First-principles data

Calculations on NbBAs in P6_3/mmc with DFT-PBE yield a density of 7.30 g/cm3, an energy above the convex hull of competing phases of 1189 meV atom⁻¹, a cohesive energy of 4.85 eV atom⁻¹ and a D(EF) of 0.69 per eV per atom.

With DFT (r2SCAN), we obtain for the barium copper arsenide BaCu2As4 in I4/mmm a density of 5.92 g/cm3, a cohesive energy of 3.44 eV atom⁻¹ and a D(EF) of 0.26 per eV per atom.